monoclinic Li₂SrSnTe₃Se (space group Cm, monoclinic); DFT-r2SCAN; average distance between Se and its 3 nearest neighbours: 2.577 Å; average distance between Te and its 3 nearest neighbours: 2.799 Å
In2Ga2Se2STe (space group Cm); r2SCAN+D3(BJ); average distance between Se and its 3 nearest neighbours: 2.575 Å; average distance between S and its 3 nearest neighbours: 2.466 Å
monoclinic Sc₄Se₅S (space group Pm, monoclinic); DFT-r2SCAN; average distance between Se and its 3 nearest neighbours: 2.681 Å; average distance between S and its 3 nearest neighbours: 2.560 Å
monoclinic Sb₂N₄SeS₃ (space group Cm, monoclinic); r2SCAN+D3(BJ); average distance between Se and its 3 nearest neighbours: 2.745 Å; average distance between S and its 3 nearest neighbours: 2.636 Å
TaSn3S5TeSe2 (space group Pm); r2SCAN+rVV10; average distance between Se and its 3 nearest neighbours: 2.688 Å; average distance between Te and its 3 nearest neighbours: 2.893 Å
monoclinic Hg₄TeSe₃ (space group Pm, monoclinic); r2SCAN+D3(BJ); average distance between Se and its 3 nearest neighbours: 2.618 Å; average distance between Te and its 3 nearest neighbours: 2.757 Å
monoclinic Bi₂InTe₃SeCl (space group Cm, monoclinic); DFT-PBEsol; average distance between Se and its 3 nearest neighbours: 2.817 Å; average distance between Te and its 3 nearest neighbours: 2.987 Å
monoclinic Bi₄Se₃STe₂ (space group Pm, monoclinic); r2SCAN+D3(BJ); average distance between Se and its 3 nearest neighbours: 2.865 Å; average distance between S and its 3 nearest neighbours: 2.755 Å
Ga2SeSTe (space group Cc); DFT-r2SCAN; average distance between Se and its 3 nearest neighbours: 2.454 Å; average distance between S and its 3 nearest neighbours: 2.335 Å
WMo2SSe5 (space group Cm); r2SCAN+rVV10; average distance between Se and its 3 nearest neighbours: 2.527 Å
Ga4TeSeS2 (space group Cm); HSE06+D3; average distance between Se and its 3 nearest neighbours: 2.475 Å; average distance between Te and its 3 nearest neighbours: 2.613 Å
monoclinic Sn₃Ge₃Se₂Te₄ (space group Cm, monoclinic); DFT-PBEsol; average distance between Se and its 3 nearest neighbours: 2.860 Å
orthorhombic Ba₄Pd₄Te₃Se (space group Imm2, orthorhombic); DFT-r2SCAN; average distance between Se and its 3 nearest neighbours: 2.667 Å
monoclinic Sn₂PtSeS₅ (space group Cm, monoclinic); r2SCAN+rVV10; average distance between Se and its 3 nearest neighbours: 2.622 Å; average distance between S and its 3 nearest neighbours: 2.513 Å